First-principles data

HfPd [P4/nmm] by HISS => atomic volume 18.3 Å³/atom
La2Zn2PSbO2 [P4mm], +1.5% strain applied along the [100] axis by GAM => atomic volume 20.9 Å³/atom
Hf2Pd3Ag [P4mm] by PBEsol => atomic volume 16.8 Å³/atom
MgZn2Al3 intermetallic [P2/m] by vdW-DF2 => atomic volume 18.1 Å³/atom
Ca8SnGeP2 [I4/mmm], under 1 GPa by HSE06 => atomic volume 29.2 Å³/atom
LaZn3Al intermetallic [I4mm] by r2SCAN => atomic volume 19.7 Å³/atom
half-Heusler TaIrGe by r2SCAN => atomic volume 17.9 Å³/atom
Ga2AsSb [P3m1], -1.2% strain applied along the [11-20] axis by r2SCAN => atomic volume 25.6 Å³/atom
CuPt-ordered Ga2AsP [R3m] by OFR2 => atomic volume 21.2 Å³/atom
In2Ga3N3Sb2 [R3m] by r2SCAN => atomic volume 18.7 Å³/atom
cesium lithium scandium bromide CsLi2ScBr6 [R-3] by r²SCAN+D3(BJ) => atomic volume 33.5 Å³/atom
gold cadmium aluminum telluride AuCdAlTe3 [Cm] by HSE06 => atomic volume 31.8 Å³/atom